Calculated properties

| crystal | symmetry | theory | result |
|---|---|---|---|
| Mg2Ru5Sn3 | P4/mmm | DFT-r2SCAN | calculated band-gap energy 0.0 eV |
| bismuth vanadate | Cmcm | DFT-PBE | formation energy per atom -1.8 eV per atom |
| CaLu2Se4 | Fd-3m | DFT-HSE06 | calculated band-gap energy 3.2 eV |
| BiMnO3 | Cc | r2SCAN+U+rVV10 | formation energy per atom -1.7 eV per atom |